Calculated properties

| crystal | space group | system | expt. | functional | remark | result |
|---|---|---|---|---|---|---|
| Bi$_2$CoO$_6$Ru | C2/m | under 3 GPa pressure | - | r2SCAN | doubtful | electronic density of states near the Fermi level (within about 0.2 eV) 0.182 states/eV per atom; spin polarisation of the electronic states near the Fermi level -41.85 %; largest on-site spin moment 2.440 Bohr magnetons |
| purple plague (Al$_2$Au) | - | - | formation enthalpy = -0.437 eV/atom (298 K) | rSCAN | - | E$_{form}$ -0.48 eV per atom |